First-principles data

According to r²SCAN+D3(BJ), ZnC2S4 [P21/c] (-0.5% uniaxial strain along [001]) has a longest S–neighbour distance in the first coordination sphere of 1.686 Å and a mean transverse strain ε_trans of 0.122 %.
According to PBE+D3(BJ), ordered W0.75Mo0.25S0.75Se1.25 [#8] (-1.6% biaxial strain in the (100) plane) has a longest S–neighbour distance in the first coordination sphere of 2.407 Å and an ε_⊥ (normal to the (100) plane) of 0.602 %.
At the DFT (PBE) level, alpha-CdSO4 [Pmn21] (+1% biaxial strain in the (100) plane) shows a longest S–neighbour distance in the first coordination sphere of 1.511 Å and an ε_⊥ (normal to the (100) plane) of -0.736 %.
According to PBE+D3(BJ), Mo3VS8 [Imm2] (+0.5% uniaxial strain along [001]) has a longest S–neighbour distance in the first coordination sphere of 2.402 Å and a mean transverse strain ε_trans of -0.088 %.